Calculated properties

Task: estimate the r2SCAN+rVV10 result for the reaction O-H* + O-Ta(NMe2)4* → (O)2Ta(NMe2)3* + HNMe2 (later ligand exchange; following O-H* + Ta(NMe2)5 → O-Ta(NMe2)4* + HNMe2; the grafted Ta is bonded to one O of the surface) on α-cristobalite SiO2(101) with 4.9 single silanols per nm² (1.63 nm² cell) (remark: not checked against measurements).
Answer: E(separated products) − E(initial state) -0.23 eV, reaction energy to the separated products, at the best site found -0.31 eV, surface reaction energy before desorption of the gaseous product -0.78 eV and ΔE for desorption of the volatile product 0.55 eV

Task: estimate the r2SCAN on HSE06 geometries result for S<sub>O</sub>–La<sub>Hf</sub> in monoclinic hafnium(IV) oxide [No. 14] (charge 0, spin 1/2, on the O site with 3 Hf at a mean 2.08 Å, about C1 symmetry, nucleus: La with 6 O at 2.24 to 2.45 Å and 1 S at 2.94 Å, part of the defect, 2.94 Å from the atom with the most spin) (remark: this charge is never the stable one).
Answer: spin density integrated over the atom's Voronoi cell 0.025 electrons

Task: estimate the r2SCAN+rVV10 result for one Ar atom in amorphous As2Se3 (at one cell's bottleneck, centred 1.73 Å from the nearest atom of the undisturbed glass, closest contact Ar to As 3.21 Å, at the transition state) (remark: a learned potential made the glass; the top is approximate, as no saddle converged).
Answer: highest harmonic frequency from the guest-only partial Hessian 140 cm⁻¹ and ω<sub>harm</sub> of the guest (2nd highest mode, fixed host) 110 cm⁻¹

Q: What does ωB97M-V//ωB97X-D3(BJ) give for the protonolysis reaction SnClF(g) + HF(g) → SnF<sub>2</sub>(g) + HCl(g) (remark: this method missed its lab check on activation energies; the saddle lies below the separated products)?
A: The singlet TS enthalpy relative to isolated reactants (T = 298 K) is -10.0 kJ mol⁻¹.

Task: estimate the HSE result for Mn<sub>Hf</sub> in hafnium zirconate [No. 7] (polar orthorhombic phase, Hf and Zr in alternate (001) planes, charge 0, spin 3/2, about C1 symmetry, nucleus: O with 1 Mn at 2.00 Å, 1 Hf at 2.13 Å and 2 Zr at 2.13 to 2.31 Å, 2.0 Å from the atom with the most spin).
Answer: ¹⁷O A-tensor eigenvalue of smallest magnitude -0.95 MHz, intermediate-magnitude principal value of the ¹⁷O hyperfine tensor -2.39 MHz, ¹⁷O principal hyperfine coupling constant (largest in magnitude) 5.90 MHz and core correction A<sub>1c</sub> to the ¹⁷O Fermi-contact hyperfine coupling -2.00 MHz

Q: What does GGA-PBEsol give for Cl on Cu sites at the coincidence-matched interface of TiN(001) with Al-terminated θ-CuAl<sub>2</sub>(001) (one solute atom per 0.72 nm², matched at 1:4 surface cells, rotated by 0°, TiN strained by 0.3% and 0.3%) (remark: not checked against measurements; an idealized interface, with no sites tried inside the TiN; the solute relaxes over 1 Å off that site)?
A: The segregation energy from its most stable form, off the lattice sites beside an empty Cu site, in bulk CuAl2 (negative if bound) (most stable site) is -1.03 eV.

Task: estimate the ωB97M-V//r2SCAN+rVV10 result for the reaction O-SnMe(NMe2)2* + H2O → O-SnMe(NMe2)(OH)* + HNMe2 (co-reactant's ligand exchange; following O-H* + SnMe(NMe2)3 → O-SnMe(NMe2)2* + HNMe2; the grafted Sn is bonded to one O and one OH of the surface) on OH-terminated β-Ga<sub>2</sub>O<sub>3</sub>(010) with 5.8 terminal OH/nm² plus 5.8 bridging OH/nm² (1.37 nm² cell) (remark: not checked against measurements).
Answer: adsorption energy prior to reaction, negative for binding -0.79 eV, ΔE<sub>rxn</sub> from the separated reactants to the separated products -0.78 eV, ΔE<sub>rxn</sub> from the separated reactants to the separated products, at the most favourable site found -0.95 eV and pre-desorption reaction energy, from separated reactants to adsorbed products -0.54 eV

Q: What does optB88-vdW//rev-vdW-DF2 give for the reaction Si(CH3)2(N(C(CH3)(NCH3))(CH3))* → Si(CH3)(N(C(CH3)(NCH3))(CH3))* + CH3* on Co(0001) (remark: not checked against measurements)?
A: The energy change of the surface reaction, each species adsorbed on its own is 0.11 eV.

Q: What does HSE give for Nb<sub>Al</sub> in alpha-aluminum(III) oxide [No. 167] (charge +1, spin 1/2, about C1 symmetry, nucleus: O with 3 Al at 1.86 to 1.99 Å and 1 Nb at 2.01 Å, 2.01 Å from the atom with the most spin) (remark: the sign means little, as η is near 1)?
A: The ¹⁷O C<sub>Q</sub> is 2.57 MHz and the quadrupole asymmetry parameter is 0.93.

Q: What does HSE06 (partly with r2SCAN force constants) + T-matrix and Boltzmann transport give for W<sub>C</sub> in cubic diamond (carbon) (charge -1, 1 unpaired electron, no free-carrier scattering, 1e20 defects/cm³) (remark: the same calculation in r2SCAN missed its lab check on dopants that give free carriers; leaves out scattering by the defect's spin or reorientation; rough, as its electronic state depends on the k-points; the force constants are rough)?
A: The κ<sub>L</sub> reduction at room temperature is 85 % and the 300 K thermal resistivity rise due to defects is 2.1 m K/kW.

Q: What does r2SCAN + T-matrix and Boltzmann transport give for Al<sub>C</sub> in 4H-carborundum [No. 186] (4H polytype, hexagonal (h) C site, charge +3, 2 unpaired electrons, Al relaxed off the site, like an interstitial beside a vacancy, no free-carrier scattering, averaged over directions) (remark: this method missed its lab check on dopants that give free carriers; the defect's scattering is probably a little low; leaves out scattering by the defect's spin or reorientation)?
A: The lattice thermal conductivity at room temperature for a defect concentration of 1 × 10¹⁷ cm⁻³ is 425 W m-1 K-1, the phonon thermal conductivity at room temperature and a defect density of 1 × 10¹⁸ cm⁻³ is 402 W m-1 K-1, the 300 K lattice thermal conductivity at a defect density of 1E19 cm-3 is 303 W m-1 K-1 and the lattice contribution to the thermal conductivity at room temperature with 1 × 10²⁰ defects per cm³ is 154 W m-1 K-1.

Task: estimate the HSE06-D3(BJ)//r2SCAN+rVV10 with a CCSD(T) cluster correction result for the reaction N-SiH(NMe2)2* + NH2 → N-SiH(NMe2)(NMeCH2)* + NH3 (hydrogen abstraction by a radical; following N-H* + SiH(NMe2)3 → N-SiH(NMe2)2* + HNMe2; the grafted Si is bonded to one NH of the surface) on β-Si<sub>3</sub>N<sub>4</sub>(0001) with respective NH<sub>2</sub> and NH surface densities of 6.0 and 6.0 nm⁻² (1.50 nm² cell) (remark: not checked against measurements).
Answer: ΔE<sub>rxn</sub> (separated reactants → separated products) -0.69 eV, pre-desorption reaction energy E<sub>rxn</sub> (vs. separated reactants) -0.85 eV and ΔE for desorption of the volatile product 0.16 eV